{"compound": "amorphous InGaZnO₄ (a-InGaZnO₄)", "system": "O vacancy (charge +1; the missing O was bonded to 2 In, 1 Ga and 1 Zn; nearest metals Ga at 1.7 Å, In at 2.4 Å, Zn at 2.6 Å, In at 2.8 Å and Zn at 3.2 Å)", "method": "HSE06 on r2SCAN geometries", "remark": "not checked against measurements; a learned potential made the glass; this form is never the stable one in HSE06", "root-mean-square width of the entire electron spin resonance spectrum arising from indium, gallium and hydrogen hyperfine interactions [mT]": 84.4, "standard deviation σ of the entire In, Ga and H hyperfine pattern in ESR after removing the nucleus with the largest contribution [mT]": 53.6, "effective fraction of the ~170-atom cell over which the spin is delocalised (participation ratio)": 0.041}